DFT results

Formula	Space group	System	Functional	Result
Ta$_{2}$NbMo$_{5}$	I4/mmm, tetragonal	-	MS-PBEl	ΔH$_{f}$ -0.15 eV per atom
Cs2GeCl5Br	I4mm	+3% uniaxial strain along [001]	DFT (PBEsol)	volume per atom 30.4 Å3/atom
Fe10CoPd	P-1	-	PET-OMat-S (machine-learned potential)	ΔH$_{f}$ 0.01 eV per atom
CH$_{5}$NO$_{2}$	Pc, monoclinic	at 2 GPa	DD-RSH-CAM	theoretical VBM–CBM gap 9.65 eV
In$_{2}$AlGa$_{5}$P$_{6}$As$_{2}$	Pm, monoclinic	cell parameters taken from In$_{2}$AlGa$_{5}$P$_{6}$Sb$_{2}$	PBEsol0	theoretical minimum direct band gap 1.890 eV
Hf$_{4}$GaS$_{8}$	F$\bar{4}$3m, cubic	-	DFT (PBEsol)	mean density of states in a window of roughly ±0.4 eV centred on E$_{F}$ 0.401 states/eV per atom; G$_{H}$ 25.07 GPa; isotropic Young's modulus in the Voigt–Reuss–Hill (VRH) scheme 64.61 GPa; c$_{11}$ 85.25 GPa; c$_{12}$ 33.81 GPa; c$_{44}$ 24.64 GPa
Cd$_{2}$GaBiO$_{6}$	R3, rhombohedral	cell parameters taken from Mg$_{2}$GaBiO$_{6}$	HSE06 hybrid DFT	theoretical VBM–CBM gap 2.27 eV
Pb$_{2}$SnCdTe$_{4}$	C2/m, monoclinic	-	DFT (PBEsol)	⟨d⟩ from the Cd site to its 6 NNs 3.041 Å
TiSi2C3	P3m1	-	DFT-LDA	mean density of states in a window of roughly ±0.2 eV centred on E$_{F}$ 0.501 states/eV per atom
Ru$_{4}$PtNi	Cm, monoclinic	Cm configuration, 38% heteroatomic pairs	MACE-MPA-0 (machine-learned potential)	E − E(Amm2 ordering) -4.589 meV per atom
Cs$_{4}$RbKP$_{2}$	P$\bar{6}$m2, hexagonal	-	r2SCAN meta-GGA	volume per atom 43.1 Å3/atom
Sr$_{3}$Ag$_{2}$Zn$_{2}$P$_{4}$	P$\bar{3}$m1, trigonal	-	PET-OMat-S (machine-learned potential)	volume per atom 22.7 Å3/atom
Pd$_{2}$SeS$_{3}$	P2$_{1}$, monoclinic	biaxial ε$_{∥}$ = -2.4%, (001) plane	r2SCAN+rVV10	maximum first-shell bond length around selenium 2.423 Å; strain perpendicular to the (001) plane 4.335 %
TaRuCo$_{2}$	P4/mmm, tetragonal	-1.2% uniaxial deformation along [100]	r2SCAN meta-GGA	mean density of states in a window of roughly ±0.2 eV centred on E$_{F}$ 0.891 states/eV per atom; average v$_{F}$ 3.470 10⁵ m/s; energy relative to the unstrained structure 1.208 meV per atom; uniaxial stress (+ tensile, − compressive) -2.544 GPa
C$_{28}$H$_{22}$O$_{2}$S$_{4}$	P2$_{1}$/c, monoclinic	at 0.5 GPa	SCC-DFTB+LJ (tight binding)	theoretical minimum direct band gap 1.425 eV
AuCuIn	P-6m2	-	PET-OMat-S (machine-learned potential)	softest optical mode frequency at q = 0 (negative if unstable) -38.64 cm^-1